Calculated properties

At the PET-MAD-S 1.6 (machine-learned potential) level, VGe2Sb (space group R3m) shows an elastic constant C44 of 18.29 GPa.
At the vdW-DF level, TaWN2 (space group Pmm2) shows a density of electronic states g(E) within roughly 0.4 eV on either side of the Fermi level of 0.398 states/eV per atom.